DFT results

Formula & Symmetry & Functional & Remark & Result \\
\hline
delafossite-type CuNbN$_2$ & - & r2SCAN+SOC & The undoped crystal's own electrons and holes change the coefficient by 10 μV/K or more up to 10¹⁸ per cm³ at 600 K and up to 10¹⁹ at 900 K, and the second set's often at heavier doping and lower temperature too. Those values hang on the gap, and on giving electrons and holes the same relaxation time. r2SCAN usually makes a gap too narrow. HSE06 gives these bands a gap of 1.12 eV & intrinsic a-axis thermopower at 300 K 69 uV/K; intrinsic a-axis thermopower at 600 K 24 uV/K; intrinsic a-axis thermopower at 900 K -19 uV/K; thermoelectric power of the undoped crystal parallel to the c axis at 300 K -238 uV/K; thermoelectric power of the undoped crystal parallel to the c axis at 600 K -112 uV/K; thermoelectric power of the undoped crystal parallel to the c axis at 900 K -50 uV/K \\
ordered Hg$_{0.5}$Cd$_{0.5}$S & No. 115 & r2SCAN+SOC & The undoped crystal's own electrons and holes change the coefficient by 10 μV/K or more up to 10¹⁸ per cm³ at 600 K and up to 10¹⁹ at 900 K, and the second set's often at heavier doping and lower temperature too. Those values, of which some even have their sign reversed, hang on the gap, and on giving electrons and holes the same relaxation time. r2SCAN usually makes a gap too narrow. HSE06 gives these bands a gap of 1.22 eV & intrinsic thermopower at 600 K -377 uV/K; intrinsic thermopower at 900 K -232 uV/K \\
CaAu$_2$SnSe$_4$ & No. 23 & HSE06+SOC & - & intrinsic thermopower at 900 K -82 uV/K \\
LuIr$_3$B$_2$ & No. 191 & r2SCAN+SOC & The undoped crystal's own electrons and holes change the coefficient by 10 μV/K or more up to 10²¹ per cm³ at 300 K, up to 10²¹ at 600 K and up to 10²¹ at 900 K, and the second set's often at heavier doping and lower temperature too. Those values, of which some even have their sign reversed, hang on the overlap, and on giving electrons and holes the same relaxation time. r2SCAN can close a real gap & intrinsic thermopower at 300 K -11 uV/K; intrinsic thermopower at 600 K -21 uV/K; intrinsic thermopower at 900 K -29 uV/K \\
Hf$_2$Ni$_2$GaBi & No. 122 & HSE06+SOC & - & intrinsic thermopower at 300 K -273 uV/K; intrinsic thermopower at 600 K -137 uV/K; intrinsic thermopower at 900 K -98 uV/K \\
Sn$_2$P$_2$S$_6$ & No. 148 & r2SCAN+SOC & - & intrinsic a-axis thermopower at 900 K -158 uV/K; thermoelectric power of the undoped crystal parallel to the c axis at 900 K 950 uV/K \\
Lu3BiO3 & C2/m & HSE06+SOC & - & undoped Seebeck coefficient along the third-best conducting direction at 300 K 479 uV/K; undoped Seebeck coefficient along the third-best conducting direction at 600 K 242 uV/K; undoped Seebeck coefficient along the third-best conducting direction at 900 K 118 uV/K \\
IrAl$_3$ & No. 194 & HSE06+SOC & - & intrinsic thermopower at 300 K -4 uV/K; intrinsic thermopower at 600 K -7 uV/K; intrinsic thermopower at 900 K -8 uV/K \\